Calculated properties

the aqueous equilibrium [Ag(C3H2O4)(H2O)]⁻ + C3H2O4²⁻ ⇌ [Ag(C3H2O4)2]³⁻ + H2O, ligand, in any protonation state: malonate | ωB97M-V/SMD//B3LYP-D4 with 12 explicit outer waters (remark: this method missed its lab check; the method's mean absolute error on like measurements is 2.5 log units) | log10 of the binding constant at 25 °C -5.3 | standard Gibbs energy of reaction at 25 °C 30.2 kJ/mol
the aqueous equilibrium [Zn(H2O)6]²⁺ + C6H12NO4⁻ ⇌ [Zn(C6H12NO4)(H2O)2]⁺ + 4 H2O, ligand, in any protonation state: bicinate | LC-ωPBE-D3(BJ)/SMD//B3LYP-D4 with no outer waters (remark: the same calculation in ωB97M-V/SMD missed its lab check; the method's mean absolute error on like measurements is 10.4 log units) | log10 of the binding constant at 25 °C 19.8